First-principles data

1. tetragonal LiNi4O4F (I4/mmm), metal: Li, role: cathode: r2SCAN+U mean discharge potential against lithium with a lower cut-off of 1.5 V 1.81 V, specific capacity Q for Li at potentials ≥ 1.5 V 660 mAh/g, volumetric change when discharged against lithium to a 1.5 V cut-off 70 %
2. V2O3F2 (Cmmm): r2SCAN+rVV10 magnetic moment 0.00 Bohr magnetons per atom
3. tetragonal Li2SiH6 (P4_2/mnm): r2SCAN average volume per atom 8.0 Å³/atom
4. rhombohedral Sr2Pd3Si (R-3m): r2SCAN average volume per atom 19.9 Å³/atom